1. Hg₅CdTe₆ (P3m1, no. 156), -1.6% strain applied along the [0001] axis: r2SCAN meta-GGA cell volume per atom 35.2 Å³/atom